{"formula": "Mn2Al3", "sg": "I4/mmm", "xc": "DFT (r2SCAN)", "net magnetic moment [μB per atom]": 0.00}